Calculated properties

amorphous SiO2 with 4.1 OH groups/nm², C atom (in a molecule with no bond to the surface; bonded to H, 2 C and Ru; one of 10 alike) of intact adsorbed RuCp2, at a coverage of 0.69/nm² by HSE06 ΔSCF on r2SCAN+rVV10 geometries (remark: not checked against measurements; one small patch, and a learned potential made the glass; the surface is metastable, as it has a lower form) -> core-level C 1s binding-energy shift (relative to C bonded to H, 2 C and Ru in gaseous RuCp2) 0.19 eV